DFT results

## platinum disulfide (space group Fd-3m, #227)
r2SCAN+rVV10 results
minimum directional electron effective mass: 0.50 m₀
electron effective mass in the heaviest direction: 0.50 m₀
CB to CB+1 separation ΔE at the CBM k-point: 0.00 eV
closest approach in energy of the next band to the lowest conduction band in the vicinity of the CBM: 0.00 eV
magnitude of the exchange splitting of the conduction band edge: 0.00 eV
minimum eigenvalue of the hole effective-mass tensor: 2.03 m₀

## PbZr2SnSe6 (space group R-3, #148)
DFT-r2SCAN results
minimum directional electron effective mass: 1.24 m₀
electron effective mass in the heaviest direction: 1.63 m₀
CB to CB+1 separation ΔE at the CBM k-point: 0.29 eV
closest approach in energy of the next band to the lowest conduction band in the vicinity of the CBM: 0.06 eV
magnitude of the exchange splitting of the conduction band edge: 0.00 eV
minimum eigenvalue of the hole effective-mass tensor: 0.84 m₀

## KTl3Cu4O4 (space group C2, #5)
r2SCAN+U results
minimum directional electron effective mass: 0.32 m₀
electron effective mass in the heaviest direction: 0.74 m₀
CB to CB+1 separation ΔE at the CBM k-point: 0.71 eV
closest approach in energy of the next band to the lowest conduction band in the vicinity of the CBM: 0.60 eV
magnitude of the exchange splitting of the conduction band edge: 0.00 eV
minimum eigenvalue of the hole effective-mass tensor: 0.73 m₀

## ZnSnO2 (space group Cmc2_1, #36)
r2SCAN+rVV10 results
minimum directional electron effective mass: 0.31 m₀
electron effective mass in the heaviest direction: 0.89 m₀
CB to CB+1 separation ΔE at the CBM k-point: 1.89 eV
closest approach in energy of the next band to the lowest conduction band in the vicinity of the CBM: 1.63 eV
magnitude of the exchange splitting of the conduction band edge: 0.00 eV
minimum eigenvalue of the hole effective-mass tensor: 0.75 m₀

## KTaO3 (space group Pm-3m)
DFT-r2SCAN results
minimum directional electron effective mass: 0.46 m₀
electron effective mass in the heaviest direction: 0.46 m₀
CB to CB+1 separation ΔE at the CBM k-point: 0.00 eV
closest approach in energy of the next band to the lowest conduction band in the vicinity of the CBM: 0.00 eV
magnitude of the exchange splitting of the conduction band edge: 0.00 eV
minimum eigenvalue of the hole effective-mass tensor: 2.02 m₀
measured: electron mass 0.5 m_e (density-of-states, degenerate n-type, Schottky barrier tunnelling)

## CdGe2I6 (space group R-3, #148)
r2SCAN+rVV10 results
minimum directional electron effective mass: 0.47 m₀
electron effective mass in the heaviest direction: 4.44 m₀
CB to CB+1 separation ΔE at the CBM k-point: 0.84 eV
closest approach in energy of the next band to the lowest conduction band in the vicinity of the CBM: 0.66 eV
magnitude of the exchange splitting of the conduction band edge: 0.00 eV
minimum eigenvalue of the hole effective-mass tensor: 1.24 m₀

## ScInSe2 (space group R-3m)
r2SCAN+rVV10 results
minimum directional electron effective mass: 0.69 m₀
electron effective mass in the heaviest direction: 3.59 m₀
CB to CB+1 separation ΔE at the CBM k-point: 0.49 eV
closest approach in energy of the next band to the lowest conduction band in the vicinity of the CBM: 0.03 eV
magnitude of the exchange splitting of the conduction band edge: 0.00 eV
minimum eigenvalue of the hole effective-mass tensor: 0.11 m₀

## Tl2Pd3PtSe6 (space group R-3m, #166)
DFT-r2SCAN results
minimum directional electron effective mass: 0.38 m₀
electron effective mass in the heaviest direction: 0.59 m₀
CB to CB+1 separation ΔE at the CBM k-point: 0.39 eV
closest approach in energy of the next band to the lowest conduction band in the vicinity of the CBM: 0.30 eV
magnitude of the exchange splitting of the conduction band edge: 0.00 eV
minimum eigenvalue of the hole effective-mass tensor: 0.47 m₀

## ScSnS3 (space group P3_112, #151)
DFT-r2SCAN results
minimum directional electron effective mass: 0.50 m₀
electron effective mass in the heaviest direction: 0.82 m₀
CB to CB+1 separation ΔE at the CBM k-point: 0.25 eV
closest approach in energy of the next band to the lowest conduction band in the vicinity of the CBM: 0.06 eV
magnitude of the exchange splitting of the conduction band edge: 0.00 eV
minimum eigenvalue of the hole effective-mass tensor: 0.31 m₀

## GeSb2O5 (space group Cmc21)
a calculation of effective masses (r2SCAN on PBE0's structure, without spin-orbit coupling) results
minimum directional electron effective mass: 0.72 m₀
electron effective mass in the heaviest direction: 1.04 m₀
electron DOS mass: 0.80 m₀
CB to CB+1 separation ΔE at the CBM k-point: 1.27 eV
closest approach in energy of the next band to the lowest conduction band in the vicinity of the CBM: 1.06 eV
magnitude of the exchange splitting of the conduction band edge: 0.00 eV

## Sb2SeS2 (space group Pnma, #62)
r2SCAN+rVV10 results
minimum directional electron effective mass: 0.17 m₀
electron effective mass in the heaviest direction: 6.63 m₀
CB to CB+1 separation ΔE at the CBM k-point: 0.06 eV
closest approach in energy of the next band to the lowest conduction band in the vicinity of the CBM: 0.00 eV
magnitude of the exchange splitting of the conduction band edge: 0.00 eV
minimum eigenvalue of the hole effective-mass tensor: 0.64 m₀

## Ac2Sn2O7 (space group Fd-3m, #227)
DFT-r2SCAN results
minimum directional electron effective mass: 0.31 m₀
electron effective mass in the heaviest direction: 0.31 m₀
CB to CB+1 separation ΔE at the CBM k-point: 2.69 eV
closest approach in energy of the next band to the lowest conduction band in the vicinity of the CBM: 2.55 eV
magnitude of the exchange splitting of the conduction band edge: 0.00 eV
minimum eigenvalue of the hole effective-mass tensor: 2.18 m₀

## ScInS2 (space group R-3m, #166)
r2SCAN+rVV10 results
minimum directional electron effective mass: 0.87 m₀
electron effective mass in the heaviest direction: 0.88 m₀
CB to CB+1 separation ΔE at the CBM k-point: 0.36 eV
closest approach in energy of the next band to the lowest conduction band in the vicinity of the CBM: 0.27 eV
magnitude of the exchange splitting of the conduction band edge: 0.00 eV
minimum eigenvalue of the hole effective-mass tensor: 0.14 m₀

## chalcopyrite zinc germanium phosphide
DFT-r2SCAN results
minimum directional electron effective mass: 0.32 m₀
electron effective mass in the heaviest direction: 0.48 m₀
electron DOS mass: 1.12 m₀
CB to CB+1 separation ΔE at the CBM k-point: 0.37 eV
closest approach in energy of the next band to the lowest conduction band in the vicinity of the CBM: 0.00 eV
magnitude of the exchange splitting of the conduction band edge: 0.00 eV

## ZrSnSi2Se6 (space group P-31c, #163)
r2SCAN+rVV10 results
minimum directional electron effective mass: 2.05 m₀
electron effective mass in the heaviest direction: 4.37 m₀
CB to CB+1 separation ΔE at the CBM k-point: 0.04 eV
closest approach in energy of the next band to the lowest conduction band in the vicinity of the CBM: 0.00 eV
magnitude of the exchange splitting of the conduction band edge: 0.00 eV
minimum eigenvalue of the hole effective-mass tensor: 0.74 m₀

## BiSbS3 (space group C2/m, #12)
DFT-r2SCAN results
minimum directional electron effective mass: 0.25 m₀
electron effective mass in the heaviest direction: 2.36 m₀
electron DOS mass: 0.87 m₀
CB to CB+1 separation ΔE at the CBM k-point: 0.24 eV
closest approach in energy of the next band to the lowest conduction band in the vicinity of the CBM: 0.09 eV
magnitude of the exchange splitting of the conduction band edge: 0.00 eV

## ordered CoSb2.25As0.75 (space group R3, #146)
r2SCAN+rVV10 results
minimum directional electron effective mass: 0.81 m₀
electron effective mass in the heaviest direction: 1.14 m₀
CB to CB+1 separation ΔE at the CBM k-point: 0.04 eV
closest approach in energy of the next band to the lowest conduction band in the vicinity of the CBM: 0.00 eV
magnitude of the exchange splitting of the conduction band edge: 0.00 eV
minimum eigenvalue of the hole effective-mass tensor: 0.12 m₀

## PbMgSc4S8 (space group F-43m)
a calculation of effective masses (r2SCAN on HSE06's structure, without spin-orbit coupling) results
minimum directional electron effective mass: 0.76 m₀
electron effective mass in the heaviest direction: 0.76 m₀
electron DOS mass: 1.17 m₀
CB to CB+1 separation ΔE at the CBM k-point: 0.00 eV
closest approach in energy of the next band to the lowest conduction band in the vicinity of the CBM: 0.00 eV
magnitude of the exchange splitting of the conduction band edge: 0.00 eV

## NaSc2PS2 (space group P-3m1, #164)
r2SCAN+rVV10 results
minimum directional electron effective mass: 0.38 m₀
electron effective mass in the heaviest direction: 0.83 m₀
CB to CB+1 separation ΔE at the CBM k-point: 1.72 eV
closest approach in energy of the next band to the lowest conduction band in the vicinity of the CBM: 1.55 eV
magnitude of the exchange splitting of the conduction band edge: 0.00 eV
minimum eigenvalue of the hole effective-mass tensor: 0.30 m₀

## Cs2Cd3Te4 (space group Ibam, #72)
r2SCAN+rVV10 results
minimum directional electron effective mass: 0.19 m₀
electron effective mass in the heaviest direction: 0.24 m₀
electron DOS mass: 0.21 m₀
CB to CB+1 separation ΔE at the CBM k-point: 0.36 eV
closest approach in energy of the next band to the lowest conduction band in the vicinity of the CBM: 0.25 eV
magnitude of the exchange splitting of the conduction band edge: 0.00 eV

## GeSiAs2 (space group P2/m)
DFT-r2SCAN results
minimum directional electron effective mass: 0.35 m₀
electron effective mass in the heaviest direction: 1.99 m₀
CB to CB+1 separation ΔE at the CBM k-point: 0.44 eV
closest approach in energy of the next band to the lowest conduction band in the vicinity of the CBM: 0.31 eV
magnitude of the exchange splitting of the conduction band edge: 0.00 eV
minimum eigenvalue of the hole effective-mass tensor: 0.32 m₀